Computed values

r2SCAN on HSE06 geometries predicts that the Cd_Ga-V_N associate in wurtzite gallium nitride (charge +1, spin 1/2, about Cs symmetry, nucleus: N with 4 Ga at 1.90 to 1.97 Å, 3.65 Å from the atom with the most spin, mean of 2 alike) (remark: this charge is never the stable one) has a quadrupole coupling eQVzz/h of ¹⁴N of 0.69 MHz and a net spin on the atom (in its Voronoi cell) of 0.031 electrons. r2SCAN ΔSCF on HSE06 geometries predicts that an O atom (bonded to 1 H at 0.98 Å and 2 Al at 1.80 to 1.86 Å; bonded to the added H; 3.1 Å into the amorphous Al2O3 from the interface) at an O vacancy with added H (charge +3; 3.7 Å into the amorphous Al2O3 from the interface) in a stack of amorphous Al2O3 on amorphous InGaZn4O7 (remark: atoms' shifts narrowly missed their lab check; one small model of the interface; includes a wider rearrangement of the stack; atoms move off their sites; the passivant doesn't stay bonded at the defect; a lower structure may be missing) has a core-level O 1s binding-energy shift (relative to the mean line inside the amorphous Al2O3 without the defect) of 2.72 eV. PBEsol at r2SCAN's lattice predicts that N on O's site next to a vacancy of La in hexagonal La2O3 [P-3m1] (charge +4, at a 4-fold site of O, C1 symmetry, local vibrational mode: the 3rd highest of 6, mostly of atoms other than the defect's N) (remark: its lab check passed, but had no case like this) has a harmonic wavenumber of 1058 cm-1. LC-ωPBE-D3(BJ)/SMD//B3LYP-D4 gives acid hydrolysis of the Si–C bond in the low-k organosilicate cluster model Si(OH)3-CH3 by aqueous H3O⁺ (etchant at 1 mol/L, no additional explicit waters, direct adduct-free path) (remark: this method missed its lab check; a structure keeps a stray imaginary mode; with so few waters the barrier may be far off) a Gibbs energy barrier at 25 °C (largest rise from the reactants or any minimum reached first) of 129.2 kJ/mol and a log10 of the Eyring rate per bond in s⁻¹ (25 °C, 1 mol/L of etchant) of -9.8. HSE06 ΔSCF predicts that an O atom (bonded to 1 Zn at 1.95 Å and 2 In at 2.01 to 2.06 Å; 5.6 Å from the defect's centre; 4.5 Å into the amorphous InGaZnO4 from the other interface) at an O vacancy (charge 0; 6.3 Å into the amorphous InGaZnO4 from the interface) in a stack of a-HfO2/a-InGaZnO4 stack (remark: atoms' shifts narrowly missed their lab check; one small model of the interface; includes a wider rearrangement of the stack) has a core-level O 1s binding-energy shift (relative to the mean line inside the amorphous InGaZnO4 without the defect) of -0.87 eV. ωB97M-V//ωB97X-D3(BJ) gives the gas-phase protolysis WH2Cp2 + (CH3)3CNH2 → WH((CH3)3CNH)Cp2 + H2 a Eckart tunneling factor at the highest transition state (100 °C) of 1.2, a Eckart tunneling factor at the highest transition state (200 °C) of 1.1, a Eckart tunneling factor at the highest transition state (300 °C) of 1.1 and a Eckart tunneling factor at the highest transition state (400 °C) of 1.1. RPBE at r2SCAN's lattice gives the B_Mg-Ga_Mg associate in MgO (magnesium oxide) [Fm-3m] (charge +2, Cs symmetry, local vibrational mode: the 3rd highest of 4, mostly of atoms other than the defect's B) (remark: its lab check passed, but had no case like this) a harmonic wavenumber of 839 cm-1. RPBE ΔSCF on r2SCAN+rVV10 geometries predicts that an N atom (bonded to H and 2 C, and to Si of the surface) of intact adsorbed pyrrole on bare NiSi(010), in the setting Pnma, whose b is the shortest axis (coverage 0.89 per nm²) (remark: its lab check passed, but had no case like this; the thin slab distorts; the surface is metastable, as it has a lower form) has a core-level N 1s binding energy (from the Fermi level, calibrated to one measured line) of 400.55 eV. r2SCAN on HSE06 geometries predicts that the point defect Ti_i in α-germanium (q = +1, S = 3/2, near-Td symmetry, experimental lattice parameters) has a net spin on all the Ge atoms of 1.23 electrons and a net spin on all the Ti atoms of 1.77 electrons. r2SCAN+rVV10 predicts that a W atom (in Cl4W; bonded to 4 Cl, and to 4 Al of the surface) of the adsorbed product of the step WCl5 → WCl4* + Cl* on bare Al(111) (coverage 0.91 per nm²) (remark: the product may have lower forms) has a shortest bond length W-Cl of 2.37 Å, a longest bond length W-Cl of 2.45 Å, a shortest bond length W-Al (to the surface) of 2.59 Å, a longest bond length W-Al (to the surface) of 2.95 Å and a height above the adsorbate-free surface's top heavy atom of 2.1 Å. harmonic transition-state theory on r2SCAN+rVV10//rev-vdW-DF2 gives the reaction Zn(C2H5)2* → Zn(C2H5)* + C2H5* on Mo(110) precovered with 2.3 (Cp) per nm² (1.75 nm² cell) (remark: the same calculation in rev-vdW-DF2 missed its lab check on clean surfaces' barriers; no saddle was found on the path; may be too fast, as any rise to the separated fragments isn't counted) a log10 of the forward rate constant in s⁻¹ (200 °C) of 13.0, a log10 of the forward rate constant in s⁻¹ (300 °C) of 13.1, a log10 of the forward rate constant in s⁻¹ (400 °C) of 13.1 and a log10 of the reaction probability per collision from the gas (300 °C, if the layer doesn't block it) of 0.0. r²SCAN predicts that brittle cleavage along a (10-10) sheet of Se solutes occupying N lattice sites in AlN (aluminum nitride) [P63mc] (wurtzite, 1.62 Se atoms/nm² (1 per 4 primitive surface cells), charge-neutral supercell, cleaved across an interlayer spacing of 1.79 Å, both faces terminated by Al and N) has a traction (at a rigid opening of 0.25 Å) of 34.4 GPa, a traction (at a rigid opening of 0.45 Å) of 39.7 GPa, a traction (at a rigid opening of 0.65 Å) of 37.0 GPa, a traction (at a rigid opening of 0.9 Å) of 29.6 GPa, a traction (at a rigid opening of 1.4 Å) of 15.0 GPa and a traction (at a rigid opening of 2.2 Å) of 4.27 GPa. PBEsol on HSE06 geometries predicts that Ca on Zr's site next to Ta on Zr's site in monoclinic ZrO2 [P21/c] (charge 0, spin 1/2, about C1 symmetry, nucleus: Zr with 7 O at 2.07 to 2.22 Å, 2.22 Å from the atom with the most spin) (remark: this charge is never the stable one; the isotropic part lacks core polarization) has an axial ⁹¹Zr hyperfine coupling b (A∥ = a + 2b) of 0.23 MHz. r2SCAN+rVV10 predicts that an NbOI2-type monolayer of NbOI2 (at +1% biaxial strain, uniform polarization reversal at fixed lattice) (remark: not checked against measurements) has a switching barrier of 34.08 meV per 8-atom cell. LC-ωPBE-D3(BJ)/SMD//B3LYP-D4 gives hydrolytic cleavage of the silicon–oxygen bond of the SiO2 model compound Si(OH)F2-OSiH3 by H2O in an aqueous medium (in neat water with 6 additional explicit waters, associative route) (remark: this method missed its lab check) a Gibbs energy of the product complex relative to the separated reactants (25 °C) of 17.4 kJ/mol. RPBE gives the fcc Ir Σ9 (114)[1-10] symmetrical tilt grain boundary containing Sn (boundary loaded with 0.8 solute atoms per nm²) (remark: the same calculation in r2SCAN missed its lab check; a lower structure may exist) a segregation energy from its most stable site in bulk Ir (negative if bound) (most stable site) of -1.15 eV.